{"formula": "Ga2SnTe", "sg": "I-42d", "xc": "DFT-PBEsol", "G_H [GPa]": 23.46, "E_VRH [GPa]": 59.53, "elastic constant C11 [GPa]": 63.93, "elastic constant C12 [GPa]": 33.54, "elastic constant C13 [GPa]": 31.48, "elastic constant C33 [GPa]": 65.04}
{"formula": "Ta2RhRu", "sg": "P4/mmm, tetragonal", "xc": "PET-OMat-S (machine-learned potential)", "G_H [GPa]": 61.23, "E_VRH [GPa]": 169.0, "elastic constant C11 [GPa]": 335.6, "elastic constant C12 [GPa]": 172.9, "elastic constant C13 [GPa]": 182.2, "elastic constant C33 [GPa]": 372.9}
{"formula": "Pt6AuBi", "sg": "Fm-3m, cubic", "xc": "PET-OMat-S (machine-learned potential)", "G_H [GPa]": 24.24, "E_VRH [GPa]": 69.64, "elastic constant C11 [GPa]": 197.2, "elastic constant C12 [GPa]": 176.1, "elastic constant C44 [GPa]": 41.80, "Poisson's ratio (Voigt–Reuss–Hill average)": 0.437}
{"formula": "α-CdSO4", "case": "at 8 GPa", "xc": "DFT-PBEsol", "G_H [GPa]": 34.32, "E_VRH [GPa]": 93.74, "Poisson's ratio (Voigt–Reuss–Hill average)": 0.366, "longitudinal sound speed in the polycrystalline material [km/s]": 5.606, "polycrystalline transverse sound velocity [km/s]": 2.580}
{"formula": "Ba2PtO4", "sg": "Pbam, orthorhombic", "xc": "vdW-DF-cx", "G_H [GPa]": 36.31, "E_VRH [GPa]": 96.92, "Poisson's ratio (Voigt–Reuss–Hill average)": 0.335, "longitudinal sound speed in the polycrystalline material [km/s]": 4.290, "polycrystalline transverse sound velocity [km/s]": 2.138}
{"formula": "Na2LiAg3C6", "sg": "R32, rhombohedral", "xc": "PET-OMat-S+D3(BJ) (machine-learned potential)", "G_H [GPa]": 13.59, "E_VRH [GPa]": 35.46, "highest Gamma-point phonon wavenumber of the calculated cell [1/cm]": 1976, "mixing energy relative to LiAgC2 and NaAgC2 in the P-6m2 structure [meV atom⁻¹]": 3.182, "Poisson's ratio (Voigt–Reuss–Hill average)": 0.305}
{"formula": "WZnAl2", "sg": "I-4m2", "xc": "PET-OMat-S (machine-learned potential)", "G_H [GPa]": 103.3, "E_VRH [GPa]": 249.7, "elastic constant C11 [GPa]": 251.1, "elastic constant C12 [GPa]": 110.6, "elastic constant C13 [GPa]": 69.35, "elastic constant C33 [GPa]": 284.4}
{"formula": "ordered Sn0.25Si0.75O2", "sg": "P-4, tetragonal", "xc": "SevenNet-l3i5+D3(BJ) (machine-learned potential)", "remark": "doubtful: the cell is unstable against strain in DFT", "G_H [GPa]": 11.96, "E_VRH [GPa]": 30.55, "elastic constant C11 [GPa]": 57.33, "elastic constant C12 [GPa]": -17.90, "elastic constant C13 [GPa]": 20.10, "elastic constant C33 [GPa]": 75.14}
{"formula": "ordered Ga0.75Al0.25Sb0.5As0.5", "sg": "Pm, monoclinic", "xc": "PET-OMat-S (machine-learned potential)", "G_H [GPa]": 32.52, "E_VRH [GPa]": 80.71, "highest Gamma-point phonon wavenumber of the calculated cell [1/cm]": 316.7, "mixing energy relative to Ga3AlAs4 and Ga3AlSb4 in the Pm structure [meV atom⁻¹]": 17.67, "Poisson's ratio (Voigt–Reuss–Hill average)": 0.241, "empirical Vickers hardness estimate [GPa]": 4.911}
{"formula": "TiMnRhGe", "sg": "F-43m, cubic", "xc": "DFT (LDA)", "G_H [GPa]": 110.4, "E_VRH [GPa]": 287.7, "elastic constant C11 [GPa]": 400.7, "elastic constant C12 [GPa]": 164.8, "elastic constant C44 [GPa]": 105.6, "Poisson's ratio (Voigt–Reuss–Hill average)": 0.303}
{"formula": "La3TlZn2", "sg": "P-3m1, trigonal", "xc": "PET-OMat-S (machine-learned potential)", "G_H [GPa]": 17.05, "E_VRH [GPa]": 44.91, "highest Gamma-point phonon wavenumber of the calculated cell [1/cm]": 110.6, "Poisson's ratio (Voigt–Reuss–Hill average)": 0.317, "longitudinal sound speed in the polycrystalline material [km/s]": 2.951, "polycrystalline transverse sound velocity [km/s]": 1.528}
{"formula": "BaSr3Si8", "sg": "R32", "xc": "PET-OMAD-S (machine-learned potential)", "G_H [GPa]": 31.38, "E_VRH [GPa]": 79.43, "highest Gamma-point phonon wavenumber of the calculated cell [1/cm]": 406.4, "mixing energy relative to BaSi2 and SrSi2 in the P4332 structure [meV atom⁻¹]": 0.178, "Poisson's ratio (Voigt–Reuss–Hill average)": 0.266, "longitudinal sound speed in the polycrystalline material [km/s]": 5.146}